First-principles data

amorphous SiO2 surface bearing 4.1 OH groups per nm², reaction [C7H17NO2Si]H* + MoO2Cl2 → [C7H17NO2Si]MoO2Cl* + HCl at a full inhibitor layer of (3-aminopropyl)triethoxysilane (bound by APTES + H* → SiC7H18NO2* + C2H6O; 1.4 per nm²), less one molecule per cell,, 1.45 nm² cell, gas at 10 Pa / transition-state theory on optB88-vdW//r²SCAN+rVV10 (remark: not checked against measurements; one patch of a glass that a learned potential made; the slab has a lower form; with estimated vibrations) / Ea(from adsorbed state, 400 °C) in the Arrhenius rate law 1.25 eV / log10 of the rate constant from the adsorbed state in s⁻¹ at 400 °C 4.6 / log10(k_−1/s⁻¹) for the reverse step at 400 °C 11.7 / Arrhenius activation energy for desorption of the gaseous product at 400 °C 0.30 eV / common logarithm of k_des in s⁻¹ for the volatile product at 400 °C 12.7 / log10 of the probability of reaction per gas-surface collision at 400 °C -4.7
amorphous Al2O3 surface bearing 7.2 OH groups per nm², MoO2Cl2 adsorbed on a full inhibitor layer of CF3C2H4SH (bound by CF3C2H4SH + OH* → C3H4SF3* + H2O; 2.7 per nm²), 1.11 nm² cell / transition-state theory on HSE06-D3(BJ)//r²SCAN+rVV10 (remark: not checked against measurements; one patch of a glass that a learned potential made; the slab has a lower form; with estimated vibrations) / Arrhenius activation energy for molecular desorption (400 °C) 1.34 eV / log10[k_des,mol (s⁻¹)] at 250 °C 4.3 / log10[k_des,mol (s⁻¹)] at 400 °C 7.2 / log10[k_des,mol (s⁻¹)] at 550 °C 9.0
amorphous In-Ga-O with In:Ga = 1:1, O atom (bonded to 2 In and 1 Ga at 1.83 to 2.10 Å), defect-free, quenched sample 4 / DFT-r2SCAN (remark: such values missed their lab check; a learned potential made the glass) / ¹⁷O quadrupolar coupling constant C_Q 4.92 MHz / quadrupole asymmetry parameter η 0.59
bare copper(100), reaction SiMe3(NMe2) → C5H14NSi* + H* (by C-H scission; SiMe3(NMe2) = (dimethylamino)trimethylsilane), 1.01 nm² cell / r²SCAN+rVV10 / Bader charge on the reacting Cu atom in the transition state 0.18 e / Bader charge on the reacting C atom in the transition state -0.97 e / Bader charge on the reacting H atom in the transition state -0.07 e
monoclinic ZrO2 (space group P21/c), Cl on O's site next to interstitial O, in its lowest form at each charge / DFT-HSE06 (remark: not checked against measurements) / formation energy relative to the unstrained crystal at -1.5% hydrostatic volume strain, charge -1, Fermi energy at the valence band edge 153 meV / formation energy relative to the unstrained crystal at +1.5% hydrostatic volume strain, charge -1, Fermi energy at the valence band edge -124 meV / formation enthalpy change of the defect in charge state -1 with -2% equibiaxial strain in the (001) plane, Fermi energy at the valence-band edge 396 meV / formation enthalpy change of the defect in charge state -1 with +2% equibiaxial strain in the (001) plane, Fermi energy at the valence-band edge -241 meV / ΔE^f (q = -1, EF = Ev, σ ∥ [100], ε = -1%) 20 meV / ΔE^f (q = -1, EF = Ev, σ ∥ [100], ε = +1%) -13 meV
reaction Al(acac)(CH3)* → Al(CH3)* + acac* on Al-terminated RuAl(100), acac: acetylacetonate / RPBE//rev-vdW-DF2 / forward barrier Ea,fwd, referenced to the adsorbed reactant 1.84 eV
D019 YAl3 / r²SCAN + Boltzmann transport (remark: this method missed its lab check) / phonon-limited electron mean free path at 295 K along the a axis, calculated as ρλ divided by the phonon-limited resistivity 11.5 nm / electron mean free path in the c direction at 295 K, as the ρλ product over the electron-phonon resistivity 11.9 nm / current-weighted electron MFP along a at 295 K 12.5 nm / c-axis electron mean free path at 295 K (current-weighted average) 12.9 nm
the reaction SiICH2CHCH2* → CH2CHCH2* + SiI* on Si-terminated IrSi(011) (axes b < a < c) / harmonic transition-state theory on RPBE//rev-vdW-DF2 (remark: an adsorbate has partly split) / log10(k_rev/s⁻¹) at 300 °C, per site at unit coverages 6.1
Si (silicon), substitutional C impurity paired with a lattice vacancy (CSi–VSi), charge -2, C1 but nearly Cs symmetry, local vibrational mode: the 2nd highest of 2 / DFT-r2SCAN (remark: the ground state's spin is unsure) / ¹²C→¹³C isotope shift of the harmonic frequency for the defect's C atom -24.6 1/cm / change in harmonic wavenumber when one silicon-28 atom 1.87 Å from the defect's carbon is replaced by silicon-30 -3.0 1/cm
amorphous In-Ga-Zn-O (In:Ga:Zn = 2:1:2), In atom (bonded to 6 O at 2.05 to 2.63 Å), defect-free, quenched sample 3 / r²SCAN with semicore states (remark: such values missed their lab check, which had only other elements; a learned potential made the glass) / ¹¹⁵In nuclear quadrupole coupling constant (C_Q) -293 MHz
amorphous In-Ga-Zn-O (In:Ga:Zn = 1:3:6), Zn atom (bonded to 4 O; 2.51 Å from the defect) at interstitial H (charge +1; as a hydroxyl; nearest metals Zn at 2.5 Å, Zn at 2.5 Å, In at 2.7 Å, Ga at 2.9 Å and Zn at 3.0 Å) / DFT-r2SCAN (remark: such values missed their lab check; a learned potential made the glass; the structure isn't a minimum in HSE06) / ⁶⁷Zn quadrupole coupling constant (C_Q) 30.6 MHz / quadrupole asymmetry parameter η 0.62
zinc blende AlN doped with 66.7% Sc on the cation sites, stress-free, one quasi-random Sc32Al16N48 cell / DFT-PBEsol (remark: not checked against measurements) / energy relative to the rock salt phase 374.7 meV per formula unit